AuInTe2 (Ibam) | r²SCAN+rVV10 | modulus of elasticity in shear: 13.4 GPa | Young's modulus: 33.6 GPa
Al1 H6 O12 U3 (R-3, rhombohedral) | r²SCAN+U | modulus of elasticity in shear: 41.4 GPa | Young's modulus: 92 GPa
Gd1 Sc1 Si1 (I4/mmm, tetragonal) | r2SCAN meta-GGA | modulus of elasticity in shear: 52.4 GPa | Young's modulus: 128 GPa
Al1 Ni1 Ti1 (P-62m, hexagonal) | r2SCAN meta-GGA | modulus of elasticity in shear: 77.9 GPa | Young's modulus: 201 GPa
Os1 Te1 Zr1 (F-43m, cubic) | r2SCAN meta-GGA | modulus of elasticity in shear: 73 GPa | Young's modulus: 191 GPa
B4 Cr1 Hf1 (Cmmm, orthorhombic) | r2SCAN meta-GGA | modulus of elasticity in shear: 224 GPa | Young's modulus: 521 GPa
Be3 Ni1 Ta2 (P6_3/mmc, hexagonal) | r2SCAN meta-GGA | modulus of elasticity in shear: 126 GPa | Young's modulus: 309 GPa
Al3 Li1 N2 O2 (P-3m1, trigonal) | r2SCAN meta-GGA | modulus of elasticity in shear: 100 GPa | Young's modulus: 248 GPa
C2 F3 Sb1 (Pm, monoclinic) | r²SCAN+rVV10 | modulus of elasticity in shear: 31 GPa | Young's modulus: 77 GPa
Ca1 Ge4 Rh4 Y1 (P4/mmm, tetragonal) | r2SCAN meta-GGA | modulus of elasticity in shear: 67 GPa | Young's modulus: 171 GPa
RbKGa3 (I4/mmm) | r2SCAN meta-GGA | modulus of elasticity in shear: 18 GPa | Young's modulus: 44 GPa
Cs2 O10 Rh2 Sn3 (C2/m, monoclinic) | r2SCAN meta-GGA | modulus of elasticity in shear: 54 GPa | Young's modulus: 142 GPa
CsAgCl2 (P4/nmm) | r2SCAN meta-GGA | modulus of elasticity in shear: 4 GPa | Young's modulus: 12 GPa
Be1 Ni2 Ti1 (Fm-3m, cubic) | r2SCAN meta-GGA | modulus of elasticity in shear: 55 GPa | Young's modulus: 149 GPa
LaPtB (I41md) | r2SCAN meta-GGA | modulus of elasticity in shear: 26 GPa | Young's modulus: 73 GPa
Eu1 Ir4 Sc1 (F-43m, cubic) | r2SCAN meta-GGA | modulus of elasticity in shear: 69 GPa | Young's modulus: 185 GPa